Calculated properties

crystal, space group, system, theory, result, observed
AlCoNi, F-43m, -, PBE, density 5.808 g/cm³; mean distance to the nearest neighbour 2.377 Å; lattice constant a 5.489 Å; mean distance from the Co site to its 8 nearest neighbours 2.377 Å, -
AlBa2Se6Ta, P4/mmm, -, PBE, density 5.906 g/cm³; mean distance to the nearest neighbour 2.735 Å; lattice constant a 5.104 Å; lattice constant c 10.32 Å; mean distance from the Ta site to its 6 nearest neighbours 2.553 Å, -
AuYS2, P3m1, -, PBE+D3(BJ), density 6.169 g/cm³; mean distance to the nearest neighbour 2.580 Å; lattice constant a 4.395 Å; lattice constant c 5.631 Å; mean distance from the Y site to its 4 nearest neighbours 2.618 Å, -
O4SiZr, P21/c, under 3 GPa pressure, PBEsol, density 5.111 g/cm³; mean distance to the nearest neighbour 1.823 Å; shortest distance from Zr to another atom 2.027 Å, "O4SiZr (zircon, I41/amd) at ambient pressure: density 4.7 g/cm³ (mineral)"